α-aluminum(III) oxide, defect pair of a Ca substitutional on Al and a C substitutional on O, global-minimum configuration found for each charge state
functional: DD-r2SCAN
remark: not checked against measurements
V_rel (q = -1, EF = VBM): 17.7 Å³
relaxation volume at charge -1, Fermi level at the bottom of the conduction band: 9.6 Å³